We ran r2SCAN+rVV10 on an IrAl(001)/BaTiO3(001)/IrAl(001) capacitor (P4mm film, Ir-terminated electrodes) under short-circuit boundary conditions (abrupt interfaces, CsCl-type IrAl strained to match a single-domain, TiO2-terminated film of 17 cation planes, numbered from the film face carrying negative bound charge) (remark: not checked against measurements; the electrode is strained by up to 6.2%) and found that its DOS at the Fermi level in cation layer 13 is 0.13 per eV per cation, its DOS at the Fermi level in cation layer 14 is 0.0027 per eV per cation, its DOS at the Fermi level in cation layer 15 is 0.26 per eV per cation, its DOS at the Fermi level in cation layer 16 is 0.0072 per eV per cation and its DOS at the Fermi level in cation layer 17 is 0.47 per eV per cation. When a shorted capacitor of tetragonal (P4mm) PbTiO3 (001) between Pt(001) electrodes (17 cation planes thick, ending in TiO2, fcc Pt strained to fit the film, abrupt single-domain model, with Hf in place of all the outermost cations at its top interface, polarized toward the top interface, planes counted from the interface that the polarization points away from) is calculated with r2SCAN+rVV10 (remark: not checked against measurements), the DOS at the Fermi level in cation layer 13 is 9.1e-05 per eV per cation, the DOS at the Fermi level in cation layer 14 is 0.00046 per eV per cation, the DOS at the Fermi level in cation layer 15 is 0.0051 per eV per cation, the DOS at the Fermi level in cation layer 16 is 0.015 per eV per cation and the DOS at the Fermi level in cation layer 17 is 0.086 per eV per cation. We ran r2SCAN+rVV10 on a short-circuited Ag(001)/KNbO3(001)/Ag(001) capacitor with a tetragonal P4mm film (16 cation planes thick, ending in NbO2 below and KO above, fcc Ag strained to fit the film, abrupt single-domain model, polarized toward the top interface, planes counted from the interface that the polarization points away from) (remark: not checked against measurements) and found that its DOS at the Fermi level in cation layer 13 is 0.00011 per eV per cation, its DOS at the Fermi level in cation layer 14 is 2.4e-05 per eV per cation, its DOS at the Fermi level in cation layer 15 is 0.0024 per eV per cation and its DOS at the Fermi level in cation layer 16 is 0.012 per eV per cation. When a short-circuited metal-ferroelectric-metal capacitor of P4mm BaTiO3(001) with RuO2-terminated SrRuO3(001) as the metal (17 cation planes thick, ending in BaO, cubic perovskite SrRuO3 strained to fit the film, abrupt single-domain model, with Ca in place of all the outermost cations at its top interface, polarized toward the top interface, planes counted from the interface that the polarization points away from) is calculated with r2SCAN+rVV10 (remark: not checked against measurements), the DOS at the Fermi level in cation layer 13 is 3.1e-05 per eV per cation, the DOS at the Fermi level in cation layer 14 is 0.0045 per eV per cation, the DOS at the Fermi level in cation layer 15 is 0.0014 per eV per cation, the DOS at the Fermi level in cation layer 16 is 0.063 per eV per cation and the DOS at the Fermi level in cation layer 17 is 0.049 per eV per cation.